orthorhombic TiZrSr2O6 (space group Amm2, #38) (at a pressure of 6 GPa) was studied in DFT (PBEsol), where its volume per atom equals 12.7 A^3/atom.
Within MEAM (force field), trigonal Ni9Fe2Mn (space group P-3m1, #164) (biaxial ε∥ = +4.5%, (0001) plane) is found to have a volume per atom of 11.9 A^3/atom.